compound & symmetry & system & functional & surface formation energy [J m-2] \\
\hline
Lu$_{2}$CdO$_{4}$ & Fd$\bar{3}$m & (311)-oriented surface & r²SCAN & 1.42 \\